DFT results

* hydrogen-terminated silicon (111) with one Si-H bond per top-layer atom, etch step (*Si)Si(OH)3 + H2O(g) → *SiH + Si(OH)4(g) (H2O breaking the last Si-Si back bond; once the site has reacted with 2 H2O), periodic slab with a lateral area of 1.15 nm²: r2SCAN+rVV10 (remark: may include the relief of strain in an etched pit) length of the new Si-H bond in the product 1.47 Å